Calculated properties

Task: estimate the r²SCAN result for Ru₂As₃ (C2/m).
Answer: imaginary dielectric function ε_2 (interband only) at 0.5 eV 17, imaginary dielectric function ε_2 (interband only) at 0.75 eV 19, imaginary dielectric function ε_2 (interband only) at 1 eV 17, imaginary dielectric function ε_2 (interband only) at 1.25 eV 18, imaginary dielectric function ε_2 (interband only) at 1.5 eV 21 and imaginary dielectric function ε_2 (interband only) at 2 eV 20

Task: estimate the r2SCAN+rVV10 result for Cd₂SbAt (I4̄2d).
Answer: computed smallest valence-to-conduction band separation at the same k-point 0.73 eV, computed SOC-corrected band gap 0.29 eV and computed min. direct gap (incl. SOC) 0.29 eV

Q: What does r²SCAN give for Y₂Rh₅As₂ (P4/mmm)?
A: The CIELAB lightness is 80, the CIELAB a* is 5, the yellowness (b*) is 2 and the CIE 1976 a,b chroma is 6.

Q: What does r²SCAN give for Y₆ZnAl₅ (Cmmm)?
A: The unscreened intraband plasma energy is 3.35 eV, the minimum principal-axis bare plasma energy ħω_p,min is 3.17 eV, the lowest plasmon frequency is 13.50 eV, the plasmonic quality factor −ε_1/ε_2 at 633 nm is 0.04, the total solar absorptance of an opaque surface is 43 % and the VLT (10 nm film) is 17 %.